* TaSe2, sheet, on the lattice of TaS2: PBE work function Φ 5.2 eV
* HfTaSSe3, sheet, -1.6% biaxial strain in its plane: PBEsol (remark: doubtful) work function Φ 5.0 eV
* Sn2W2MoS10, sheet: r²SCAN work function Φ 6.0 eV
* GeSSe, 2D sheet: PBEsol (remark: doubtful) work function Φ 5.9 eV
* C, sheet: HSE06 (remark: doubtful) work function Φ 4.3 eV
* NbTe2, sheet: PBE work function Φ 5.0 eV
* SnMoS4, 2D sheet: LDA work function Φ 6.2 eV
* SnWSe4, sheet: PBEsol work function Φ 5.2 eV
* Nb4SiS4, 2D sheet: LAK work function Φ 5.5 eV
* SnP5, 2D sheet: PBEsol work function Φ 4.9 eV
* vanadium dioxide, 2D sheet: LDA work function Φ 6.7 eV